Task: estimate the PBE result for rhombohedral Li2HfWO6 (R3) (sheared by +1.5% between the [0001] and [1-100] axes) (remark: doubtful).
Answer: electron effective mass m* 1.21 m₀

Task: estimate the GFN1-xTB (tight binding) result for trigonal SnSi5C6 (P3m1).
Answer: electron effective mass m* 0.83 m₀